crystal, symmetry, system, functional, remark, result
cubic gallium arsenide (GaAs), "F-43m, cubic", "manganese on the gallium sublattice at the Ga-core 30° Shockley partial dislocation, Burgers vector 1/6⟨112⟩, line along ⟨110⟩, glide plane (111), core structure: glide set, with its core atoms paired along the line, one defect per 16.0 Å of line", dielectric-dependent r2SCAN hybrid on r2SCAN geometries, "the same calculation in r2SCAN missed its lab check in Si; includes the potential of a charged line, which depends on the cell", "binding energy to the dislocation (positive if they attract, charge -1) 0.19 eV"
cubic silicon (Si), "Fd-3m, cubic", "Si-site Rh impurity at the 90-degree Shockley partial dislocation, Burgers vector 1/6⟨112⟩, line along ⟨110⟩, glide plane (111), core structure: glide set, with the double-period reconstruction, one defect per 15.4 Å of line", DFT (r2SCAN), this method missed its lab check, "binding energy to the dislocation (positive if they attract, Fermi level at mid-gap, charge -1 at the core and +1 in the bulk) 0.84 eV; binding energy to the dislocation (positive if they attract, charge 0) 0.64 eV; binding energy to the dislocation (positive if they attract, charge -1) 1.22 eV"
hexagonal cobalt (Co), "P63/mmc, hexagonal", "substitutional Hf solute on the Co site at the core of a basal-slip ⟨a⟩ edge dislocation, dislocation with 1/3⟨11-20⟩ Burgers vector on the (0001) slip plane, line parallel to ⟨1-100⟩, supercell length 8.7 Å per defect along the line", RPBE, the same calculation in r2SCAN missed its lab check in other metals, binding energy to the dislocation (positive if they attract) 0.77 eV
Pt, Fm-3m, "Ag on Pt's site at the 1/2⟨110⟩ 60° dislocation, Burgers vector 1/2⟨110⟩, line along ⟨110⟩, glide plane (111), one defect per 8.3 Å of line", DFT (PBEsol), the same calculation in r2SCAN missed its lab check in other metals, binding energy to the dislocation (positive if they attract) 0.22 eV
cubic copper (Cu), "Fm-3m, cubic", "Ta solute substituting for Cu at the edge dislocation with Burgers vector 1/2⟨110⟩, b = 1/2⟨110⟩, line direction ⟨112⟩, slip plane (111), defect spacing of 8.7 Å along the line", RPBE on PBEsol geometries, the same calculation in r2SCAN missed its lab check, binding energy to the dislocation (positive if they attract) 0.21 eV
hexagonal gallium nitride (GaN), "P63mc, hexagonal", "B_Ga at an (a+c)-type threading mixed dislocation, b = (1/3)⟨11-23⟩, u = [0001], gliding on (1-100), lowest-energy core of those found, linear defect density 1/(10.4 Å)", HSE06 on r2SCAN geometries, the same calculation in r2SCAN missed its lab check in Si; may not be converged with the cell's size, "binding energy to the dislocation (positive if they attract, charge 0) 2.61 eV"
hexagonal silicon carbide (SiC), "P63mc, hexagonal", "Ni_i at the C-terminated core of the 90° Shockley partial of a basal-plane dislocation, 4H polytype, Burgers vector 1/3⟨1-100⟩, line along ⟨11-20⟩, glide plane (0001), core structure: glide set, with the double-period reconstruction, one defect per 12.3 Å of line", DFT (r2SCAN), this method missed its lab check in Si, "binding energy to the dislocation (positive if they attract, charge 0) 2.61 eV; binding energy to the dislocation (positive if they attract, charge +1) 3.10 eV"
cubic rhodium (Rh), "Fm-3m, cubic", "Sc solute substituting for Rh at the 60° dislocation with Burgers vector 1/2⟨110⟩, b = 1/2⟨110⟩, line direction ⟨110⟩, slip plane (111), defect spacing of 8.0 Å along the line", r2SCAN on PBEsol geometries, this method missed its lab check in other metals, binding energy to the dislocation (positive if they attract) 0.65 eV
Ru, P63/mmc, "interstitial Cl at the prismatic ⟨a⟩ edge dislocation, Burgers vector 1/3⟨11-20⟩, line along [0001], glide plane (1-100), one defect per 8.5 Å of line", r2SCAN on PBEsol geometries, this method missed its lab check in other metals, binding energy to the dislocation (positive if they attract) 5.43 eV
Ni, Fm-3m, "Mg on Ni's site at the 1/2⟨110⟩ edge dislocation, Burgers vector 1/2⟨110⟩, line along ⟨112⟩, glide plane (111), one defect per 8.7 Å of line", RPBE, the same calculation in r2SCAN missed its lab check, binding energy to the dislocation (positive if they attract) 0.43 eV
cubic molybdenum (Mo), "Im-3m, cubic", "substitutional Si (Mo site) at the 1/2⟨111⟩ dislocation of screw character, 1/2⟨111⟩ dislocation, line along ⟨111⟩, one defect every 8.1 Å along the dislocation", DFT (PBEsol), the same calculation in r2SCAN missed its lab check in other metals, binding energy to the dislocation (positive if they attract) 0.54 eV
Ge, Fd-3m, "B on Ge's site at the Lomer edge dislocation, Burgers vector 1/2⟨110⟩, line along ⟨110⟩, glide plane (001), core structure: 5/7 ring, one defect per 16.1 Å of line", DFT (r2SCAN), this method missed its lab check in Si; the clean dislocation would itself be charged; the crystal between the cell's cores is strongly sheared, "binding energy to the dislocation (positive if they attract, charge -1) 0.74 eV"
cubic aluminum (Al), "Fm-3m, cubic", "Mo solute substituting for Al at the edge dislocation with Burgers vector 1/2⟨110⟩, b = 1/2⟨110⟩, line direction ⟨112⟩, slip plane (111), defect spacing of 9.8 Å along the line", DFT (PBEsol), "the same calculation in r2SCAN missed its lab check; only the best place tried, as it's hardly bound or is repelled", binding energy to the dislocation (positive if they attract) -0.03 eV
cubic cadmium telluride (CdTe), "F-43m, cubic", "magnesium on the cadmium sublattice at the Cd-core 30° Shockley partial dislocation, Burgers vector 1/6⟨112⟩, line along ⟨110⟩, glide plane (111), core structure: glide set, unreconstructed, one defect per 18.5 Å of line", DFT (r2SCAN), this method missed its lab check in Si, "binding energy to the dislocation (positive if they attract, Fermi level 0.36 eV above the valence band) 0.01 eV; binding energy to the dislocation (positive if they attract, Fermi level 1.12 eV above the valence band) 0.01 eV"
cubic indium phosphide (InP), "F-43m, cubic", "silicon on the indium sublattice at the In-core 90° Shockley partial dislocation, Burgers vector 1/6⟨112⟩, line along ⟨110⟩, glide plane (111), core structure: glide set, with the double-period reconstruction, one defect per 16.7 Å of line", dielectric-dependent r2SCAN hybrid on r2SCAN geometries, "the same calculation in r2SCAN missed its lab check in Si; includes the potential of a charged line, which depends on the cell", "binding energy to the dislocation (positive if they attract, charge +1) 0.71 eV"
Ir, Fm-3m, "Ru on Ir's site at the 1/2⟨110⟩ 60° dislocation, Burgers vector 1/2⟨110⟩, line along ⟨110⟩, glide plane (111), one defect per 8.1 Å of line", DFT (PBEsol), the same calculation in r2SCAN missed its lab check in other metals, binding energy to the dislocation (positive if they attract) 0.08 eV